First-principles data

[rev-vdW-DF2] HF/Ir(100) (remark: this method missed its lab check on binding energies): harmonic Gibbs free energy of adsorption at 10 Pa and 200 °C = 0.64 eV, harmonic Gibbs free energy of adsorption at 10 Pa and 300 °C = 0.80 eV, harmonic Gibbs free energy of adsorption at 10 Pa and 400 °C = 0.96 eV
[r2SCAN+rVV10] Ni(111) clean surface, reaction Ti(NMe2)4 → Ti(NMe2)3* + NMe2* (dissociative adsorption), 0.83 nm² cell (remark: not checked against measurements): reactant adsorption energy (negative if bound) = -2.46 eV, reaction energy relative to the separated reactants = -2.43 eV, energy change from the separated reactants to the product, at the best site located = -2.49 eV
[DFT-r2SCAN] C-type Sc₂O₃, zirconium-on-scandium substitution (Zr_{Sc}), on the Sc site with 6 O neighbours at a mean 2.12 Å, net spin 0 μB at charge +1 and 1 μB at charge 0 (remark: one charge is never the lowest (negative U)): mass-weighted displacement ΔQ between charge states +1 and 0 = 2.24 amu^½ Å, maximum atomic displacement between charge states +1 and 0 = 0.15 Å
[rev-vdW-DF2] H₂O/Rh(100) (remark: this method missed its lab check): E_ads (negative if bound) = -0.52 eV